## CoPt2Cu2 (R3m)
r2SCAN results
DOS within ~0.2 eV of E_F: 0.574 states/eV per atom
spin polarization near the Fermi level: -40.93 %
max. atomic spin moment m_s: 2.116 μ_B

## Rb2LiCrI6 (P-3m1), (10-10) surface plane, 20.5 Å thin film
HSE06 results
max. atomic spin moment m_s: 3.285 μ_B

## HfZr2S6, Hf-site Ta in a sheet, 1 out of 4
HSE12s results
calculated largest gap near E_F: 1.546 eV

## Ni3Cu4 (C2/m), (100) surface plane, 16.1 Å thin film
r2SCAN results
DOS within ~0.2 eV of E_F: 0.737 states/eV per atom
spin polarization near the Fermi level: -50.16 %
max. atomic spin moment m_s: 0.800 μ_B

## Ti6CuTe2, (10-10) film, about 12 Å thick (on the ordered crystal's own axes)
PBEsol+DMFT results
largest long-lived d-shell local moment in the paramagnetic state: 0.773 μ_B
max. instantaneous d moment: 1.803 μ_B
quasiparticle mass renormalization: 1.504

## Sc3PdAg3O8 (C2/m), neutral Sc vacancy (site 2 of 2), 30-atom cell, from the pure elements
PET-OMat-S (machine-learned potential) results
formation enthalpy: 11.58 eV

## Mg5Pt3 (P-1), neutral Mg vacancy defect (site 3 of 3), supercell of 32 atoms, under platinum-rich conditions
SOGGA results
remark: doubtful: it includes the strain energy of another functional's geometry
formation enthalpy: 1.33 eV

## BeZn4S3Te2 (R3m), (11-20) surface plane, 5.9 Å thin film
HSE12s results
remark: doubtful: it includes the strain energy of another functional's geometry
specific surface energy: 0.22 J/m^2

## Al11RhO18 (Cm), two solute atoms near each other
PET-OMat-S (machine-learned potential) results
pair interaction energy (negative = attractive): 0.003 eV

## NbIr3 (P63/mmc), (10-10) surface plane, 9.6 Å thin film
HSE06 results
calculated electronic band gap: 0.00 eV

## Rb3MgH5 (I4/mcm), Mg-site Au, 1 out of 4
PBEsol results
ΔE_sub: 0.79 eV

## BaMnPtO6 (P312), (11-20) surface plane, 7.7 Å thin film
r2SCAN results
mean distance to the closest neighbouring atom: 1.903 Å
slab thickness between the outermost nuclei: 7.306 Å
separation of the closest pair of atoms: 1.611 Å

## LaIr2Al2 (P4/nmm), (100) surface plane, 12.8 Å thin film
r2SCAN results
specific surface energy: 1.64 J/m^2

## SrGaAlS4 (P4/nbm)
PBEsol+D3(BJ) results
conduction-band effective mass: 0.40 mₑ

## Li2SrSe2 (P-3m1), (11-20) surface, 10.7 Å film
HSE06 results
ionization potential: 5.37 eV

## CdPSe2S (C2/m)
TM results
calculated electronic band gap: 1.59 eV

## RhAgAuZn3 (I4/mmm)
HSE03 results
cell volume per atom: 15.1 Å³ per atom

## Sn4As3Se (Cmmm)
r2SCAN results
DOS within ~0.4 eV of E_F: 0.417 states/eV per atom

## TaMoN (P4/nmm), Mo-site Cr, 1 out of 8
LDA results
remark: doubtful: it includes the strain energy of another functional's geometry
ΔE_sub: 0.13 eV

## In3GaAl2As6 (Cm)
r2SCANh results
calculated largest gap near E_F: 1.302 eV
calculated energy gap between occupied and unoccupied states: 1.302 eV

## UBi2O6 (P-3m1), (11-20) surface plane, 3.9 Å thin film
MACE-MPA-0 (machine-learned potential) results
specific surface energy: 0.23 J/m^2

## Mo3VS3Se5 (P3m1), Mo-site Al (site 1 of 3), 1 out of 9
r2SCAN+rVV10 results
length of lattice vector a: 3.286 Å
lattice constant c: 25.41 Å
avg. dopant–NN distance (6 neighbors): 2.501 Å
relative change in mean atomic volume: 1.315 %

## Ag4CuZn5 (P4/mmm), (110) surface plane, 8.3 Å thin film
PET-MAD-S 1.6 (machine-learned potential) results
specific surface energy: 1.04 J/m^2

## IrRh2CoAl4 (R-3m)
r2SCAN+rVV10 results
calculated electronic band gap: 0.00 eV